Simulation summary

formula  symmetry  system  theory  remark  result
amorphous In-Zn oxide (In:Zn = 1:3)  -  O atom (bonded to 1 In and 3 Zn at 1.95 to 2.28 Å) (the lower in coupling of 2 such), defect-free, quenched sample 5  DFT (r2SCAN)  such values missed their lab check; a learned potential made the glass  nuclear quadrupole coupling constant C_Q of ¹⁷O 2.81 MHz; EFG asymmetry parameter η 0.83
single F atom inserted into amorphous Ta₄N  -  averaged over the simulated samples, no tunneling contribution  PBEsol + harmonic transition-state theory on rescaled r²SCAN geometries and vibrations  not checked against measurements; a most stable site has a host atom moved to another place, and a lower one may have been missed; for H in metallic glasses such barriers are mostly above the measured ones; a learned potential made the glass; may be off by several orders of magnitude  diffusion coefficient at 25 °C as log₁₀(D/(m²/s)) -41.6; diffusion coefficient at 100 °C as log₁₀(D/(m²/s)) -34.6; diffusion coefficient at 400 °C as log₁₀(D/(m²/s)) -22.3
beta-Ga₂O₃  C2/m  (Hᵢ + Ca_{Ga}) complex, Ga site, CN = 6 (O), d_avg = 2.00 Å, M = 1 μB (q = +1), 0 μB (q = 0)  HSE06 + one-dimensional multiphonon theory  the host also self-traps holes; from an extrapolated curve; near or past the s-wave limit, so it only shows fast capture; such values missed their lab check badly, and real capture can be far faster  direct non-radiative multiphonon capture cross-section for holes at 300 K, defect initially in charge state 0 4.8e-15 cm²; direct non-radiative multiphonon capture cross-section for holes at 150 K, defect initially in charge state 0 3.8e-15 cm²; direct non-radiative multiphonon capture cross-section for holes at 450 K, defect initially in charge state 0 5.8e-15 cm²; hole trapping coefficient at 300 K via direct multiphonon emission, trap charge state 0 prior to capture 2.9e-08 cm³/s; activation energy of the hole capture cross section near 300 K for charge state 0 0.01 eV
polar Pca2_1 ZrO₂(001) slab between the Ti faces of two TiN(111) electrodes shorted together  -  8 cation planes thick, rock-salt TiN strained to fit the film, abrupt single-domain model, polarization counted from cubic fluorite, with 1/2 O removed for each outermost cation at its top interface, polarized toward the top interface  spin-polarized r²SCAN+rVV10 on geometries relaxed without spin  the same calculation in HSE06 missed its lab check; a band edge is near the Fermi level in r2SCAN+rVV10, so carriers may spill into the film; electrons in the film probably pin an interface's barrier  electron Schottky barrier height with polarization pointing away from the interface 0.83 eV; electron Schottky barrier height with polarization pointing toward the interface 0.23 eV; hole Schottky barrier height with polarization pointing away from the interface 3.59 eV; depth of the valence-band maximum below the electrode Fermi level (P toward the interface) 4.20 eV
O vacancy with 2 N in place of 2 O beside it near the interface of amorphous ZrO₂ on amorphous Al₂O₃  -  z = 0.1 Å into amorphous Al₂O₃, with z = 0 at interface 1  hybrid DFT (HSE06)  one site in one model; the defect moves or rebonds away from this site  net spin magnetic moment in charge state +1 1 Bohr magnetons; largest Hirshfeld atomic magnetic moment, on N, in charge state +1 0.72 Bohr magnetons
adsorbate-free hexagonal La₂O₃(0001)  -  N atom (bonded to 2 C, and to La of the surface) of intact adsorbed pyridine, adsorbate coverage of 0.83 per nm²  r²SCAN on r²SCAN+rVV10 geometries  a little less sure, as it converged slowly  Q_Bader of N (final state, incl. core-hole charge) -1.19 e; ΔN_Bader of the adsorbate (core-hole state minus ground state, overestimates charge transfer) 0.23
polar orthorhombic (Pca21) ZrO₂ with Ba on 6.25% of the cation sites and compensating vacancies on 3.12% of the O sites  -  epitaxially strained to the (111) plane of the polar phase at 0% biaxial strain, in its own lowest-energy orientation, single Zr₃₀Ba₂O₆₂ SQS  r²SCAN+rVV10  -  mean qB(Ba) 1.54 e; mean qB(Zr) 2.68 e; mean qB(O) -1.34 e
amorphous indium-zinc oxide (5:1 In:Zn)  -  In atom (bonded to 5 O; to 6 O without the defect; 1.81 Å from the defect) at an O vacancy (charge +2; the missing O was bonded to 4 In; nearest metals In at 1.8 Å, In at 2.4 Å, In at 2.9 Å, In at 3.0 Å and Zn at 3.2 Å)  DFT (r2SCAN)  not checked against measurements; a learned potential made the glass; without the cell's charged background, about 0.2 eV higher per unit of positive charge; with the core hole its sign may differ  In 1s binding energy shift in the initial-state approximation, relative to the In mean in the pristine film 0.06 eV; defect-induced initial-state shift in the In 1s binding energy of the same atom 0.22 eV
tetragonal (P42/nmc) HfO2 with Sc on 12.5% of the cation sites and W on 6.25% of the cation sites  -  stress-free, one quasi-random Hf26Sc4W2O64 cell  DFT (r2SCAN)  the same calculation in r2SCAN+rVV10 missed its lab check; the tetragonal cell is distorted, and is tetragonal only on average  total energy relative to the ferroelectric orthorhombic phase (Pca21) 28.9 meV per formula unit
β-Si₃N₄(0001) surface with 6.0 NH₂/nm² and 6.0 NH/nm²  -  reaction N-Ti(NH2)(NMe2)2* + NH3 → N-Ti(NH2)2(NMe2)* + HNMe2 (co-reactant's ligand exchange; following N-H* + Ti(NMe2)4 → N-Ti(NMe2)3* + HNMe2 and then N-Ti(NMe2)3* + NH3 → N-Ti(NH2)(NMe2)2* + HNMe2; the grafted Ti is bonded to one NH of the surface), periodic cell with a 1.50 nm² cross section  RPBE//r²SCAN+rVV10  r2SCAN+rVV10 missed its lab check on barriers  E(TS) − E(adsorbed reactants) 1.26 eV; ΔE‡ relative to separated reactants 1.30 eV; reverse barrier from the adsorbed products 0.23 eV; overall barrier Eb (biggest climb from any state to a downstream state, up to and including desorption) 1.30 eV
pristine aluminum (111) substrate  -  surface Al atom (bonded to 6 Al, and to C of the adsorbate; 0.6 Å above the adsorbate-free surface's top heavy atom) beside the adsorbed product of the step GaMe3 → GaMe2* + Me*, adsorbate coverage of 0.91 per nm²  r²SCAN on r²SCAN+rVV10 geometries  the product may have lower forms  Bader charge on Al in the ground state 0.99 e; Q_Bader of Al (final state, incl. core-hole charge) -0.24 e
O vacancy near the interface of an amorphous Al₂O₃ layer on a WSe₂ monolayer  -  site in the amorphous Al₂O₃ film, 1.7 Å off interface 1, CN = 3 (Al)  TASK  one site in one model; a metastable level in HSE06; not converged with the cell's size; a lower structure may be missing; the same calculation in HSE06 missed its lab check  defect level (+2/+1) above the valence band edge of monolayer WSe₂ 0.13 eV
amorphous indium-gallium oxide (2:1 In:Ga)  -  O atom (bonded to 3 In and 1 Ga; 3.61 Å from the defect) at interstitial H (charge -1; as H on metal; nearest metals In at 1.7 Å, Ga at 2.6 Å, In at 2.8 Å, In at 3.0 Å and In at 3.4 Å)  LAK on r²SCAN geometries  such values missed their lab check; a learned potential made the glass; usually not the lowest form at this charge; includes a lasting rearrangement of the glass  nuclear quadrupole coupling constant C_Q of ¹⁷O 3.56 MHz
Ni₃Si  Pm3̄m  dissolved Y, chemical potentials bounded by the elemental phases or spontaneous vacancy formation, competing compounds not considered  RPBE on r²SCAN geometries  the same calculation in r2SCAN missed its lab check  equilibrium Ea for Ni-vacancy-assisted diffusion from the ground-state site, Ni-rich 3.73 eV; equilibrium activation energy Q for diffusion via Ni vacancies in the Si-rich limit, measured from its lowest-energy site 1.37 eV
initially bare NbN(100) after substitution of 10.3 N/nm² by O  -  reaction N(surface) + 1/2 O2(g) → O(surface) + 1/2 N2(g), lateral cell area of 0.78 nm²  r²SCAN+rVV10  not checked against measurements; a rebuilt layer, which a real surface needn't reach  mean energy change of the reaction on going from zero to this coverage -1.97 eV
amorphous phase of InGaZnO₄  -  one Kr atom, most favorable site in one cell, center to nearest glass atom 2.09 Å before insertion, shortest contact after insertion 2.74 Å for Kr–O, no thermal motion  r²SCAN+rVV10  a learned potential made the glass; bonds of the glass change  QTAIM charge of Kr 0.01 e; maximum displacement magnitude among the glass matrix atoms 0.97 Å; distortion energy of the glass matrix 1.13 eV; residual strain energy E_strain after removing the gas 0.07 eV
bare rutile TiO2(110)  -  Cl atom (bonded to Ti of the surface) of reacted SiMe3Cl (split into C3H9Si (on O) and Cl (on Ti)), coverage 0.87 per nm²  PBEsol ΔSCF on r²SCAN+rVV10 geometries  not checked against measurements; other products may be lower  Cl 2p3/2 binding energy shift relative to Cl bonded to Si in gas-phase trimethylchlorosilane -1.42 eV
Au  Fm3̄m  Clᵢ defect, competing low-energy geometry, Cl–Au coordination number 6, d(Cl–nearest ideal Au site) = 2.06 Å  DFT (r2SCAN)  -  minimum Cl-Au distance 2.55 Å
amorphous In-Ga-Zn oxide (In:Ga:Zn = 3:2:1)  -  O atom (bonded to 1 In and 2 Ga; 2.69 Å from the defect) at interstitial H (charge +1; as a hydroxyl; nearest metals Ga at 2.3 Å, Zn at 2.5 Å, Ga at 2.7 Å, In at 2.7 Å and Ga at 3.0 Å)  DFT (r2SCAN)  not checked against measurements; a learned potential made the glass; without the cell's charged background, about 0.2 eV higher per unit of positive charge; with the core hole its sign may differ  O 1s binding energy shift in the initial-state approximation, relative to the O mean in the pristine film 0.51 eV; defect-induced initial-state shift in the O 1s binding energy of the same atom 0.31 eV
wurtzite GaN alloyed with Ca and Zr at 16.7% and 16.7% of the cation sites, respectively  -  (0001)-oriented film at -2% biaxial strain, single Ga₃₂Ca₈Zr₈N₄₈ special quasirandom structure  r²SCAN+rVV10  this method missed its lab check  ε∞,⊥ 5.91; high-frequency dielectric constant parallel to the c axis 6.08
the reaction Ir(EtCp)(cod)* → Ir(cod)* + (EtCp)* on Ir(111) precovered with 5.6 CO per nm²  -  1.61 nm² cell, cod: 1,5-cyclooctadiene  r²SCAN+rVV10//rev-vdW-DF2  the same calculation in rev-vdW-DF2 missed its lab check on clean surfaces' barriers; the barrier may be too high, as the path starts above the reactants' lowest state; DFT didn't follow the whole path  forward activation barrier from the adsorbed reactant 1.25 eV
(100)-oriented Si₀.₅Ge₀.₅ (2×1 surface reconstruction, termination of 1 H/dimer atom)  -  recoil ejection of H from the surface, H atom 0.08 Å below the topmost atom, with 1 H-Si bond to the surface, recoil along the outward surface normal, 1.22 nm² cell, 0 K  DFT (r2SCAN)  -  H–Si bond length to the surface before the recoil 1.49 Å; Bader charge on the kicked H atom before the kick -0.61 e
wurtzite AlN  -  (Nᵢ + B_{Al}) complex, charge 0, spin 1/2, about Cs symmetry, nucleus: Al with 5 N at 1.86 to 2.28 Å, 2.28 Å from the atom with the most spin, mean of 2 alike  PBEsol on HSE06 geometries  -  aluminum-27 nuclear quadrupole coupling eQV_zz/h 9.44 MHz; local spin population from Voronoi analysis 0.022 electrons
amorphous indium-gallium oxide (1:5 In:Ga)  -  Ga atom (bonded to 4 O at 1.81 to 1.93 Å), quenched, defect-free, sample ID 3  DFT (r2SCAN)  such values missed their lab check; a learned potential made the glass  ⁷¹Ga QCC (C_Q) -23.7 MHz; EFG asymmetry parameter η 0.40
hydroxylated m-HfO₂(1̄11) slab with 2.3 singly coordinated and 2.3 bridge-bonded OH groups per nm² of surface  -  C atom (in C6H6N; bonded to H and 2 C; one of 5 alike) of the adsorbed product of the step OH* + aniline → NHPh* + H2O, adsorbate coverage of 0.76 per nm²  HSE06 ΔSCF on r²SCAN+rVV10 geometries  not checked against measurements; the product may have lower forms  core-level C 1s binding-energy shift (relative to C bonded to H and 2 C in gaseous aniline, C-C 1.39 to 1.40 Å) -0.63 eV
Cl* on Al/Rh-terminated RhAl(110) with 6.9 Al(CH₃)* per nm²  -  simulation cell of 1.01 nm² in the surface plane  rev-vdW-DF2  the layer rearranges into a higher form than its reference, and a lower one may exist  minimum adsorbate–surface Cl–Al distance 2.25 Å
α-cristobalite SiO₂(101) with 4.9 OCH₃ per nm²  -  etch step (*O)3Si(OCH3) + HCl(g) → (*O)3SiCl + CH3OH(g) (HCl replacing OCH3), periodic slab with a lateral area of 1.63 nm²  r²SCAN+rVV10  this method missed its lab check on barriers  E(TS) − E(adsorbed reactants) 1.28 eV; E(TS) − E(separated reactants) 0.91 eV; reverse barrier from the adsorbed products 1.03 eV; max(E_later − E_earlier) over all pairs of states on the reaction pathway, desorption included 1.28 eV
amorphous indium-zinc oxide (1:5 In:Zn)  -  O atom (neighbours Zn at 1.94 Å (which has 4 O), Zn at 1.99 Å (4 O), In at 2.11 Å (5 O), In at 2.30 Å (5 O); 2.43 Å from the defect) at an O vacancy holding one H (charge +1; as H on metal; the missing O was bonded to 2 In and 2 Zn; nearest metals Zn at 2.0 Å, In at 2.2 Å, Zn at 2.3 Å, In at 2.4 Å and In at 2.8 Å)  LAK ΔSCF on r²SCAN geometries  not checked against measurements; a learned potential made the glass; without the cell's charged background, about 0.2 eV higher per unit of positive charge  ΔBE(O 1s) relative to the O mean in the defect-free film 0.33 eV
amorphous Ga-Zn oxide (Ga:Zn = 5:1)  -  O atom (bonded to 3 Ga; 2.48 Å from the defect) at an O vacancy (charge +2; the missing O was bonded to 3 Ga; nearest metals Ga at 1.8 Å, Ga at 2.0 Å, Ga at 2.4 Å, Ga at 3.2 Å and Ga at 3.2 Å)  HSE06 on r²SCAN geometries  such values missed their lab check; a learned potential made the glass  nuclear quadrupole coupling constant C_Q of ¹⁷O 6.44 MHz
Si–Si cleavage through NH₃-assisted water attack on Si(SiH₃)₃-SiH₃ (a molecular model of silicon) in aqueous solution  -  microsolvated by 3 extra waters, 1 mol/L etchant, associative route  ωB97M-V/SMD//B3LYP-D4  this method missed its lab check  electronic energy change from the isolated reactants to the product complex -67.0 kJ/mol
Si₂H₆* → 2 SiH₃* on Si-terminated Mo₃Si(110) with 5.9 nm⁻² of preadsorbed I  -  simulation cell of 1.35 nm² in the surface plane  r²SCAN+rVV10//rev-vdW-DF2  the same calculation in rev-vdW-DF2 missed its lab check on clean surfaces' barriers; an adsorbed state may be short-lived; the layer rearranges into a higher form than its reference, and a lower one may exist  reverse reaction barrier with respect to separately adsorbed products 1.32 eV
acid attack by aqueous H₃O⁺ on the silicon nitride model cluster SiF₃-NHSiF₃ with hydrolysis of its Si–N bond  -  microsolvated by 3 extra waters, 1 mol/L etchant, associative route  PBE0-D3(BJ)/SMD//B3LYP-D4  this method missed its lab check; in ωB97M-V/SMD it lies below a neighboring minimum, so is no barrier from that side; probably too high, as the hydronium must stay beside the bond  free energy of the hydrogen-transfer transition state TS2 with respect to the isolated reactants at 25 °C 37.5 kJ/mol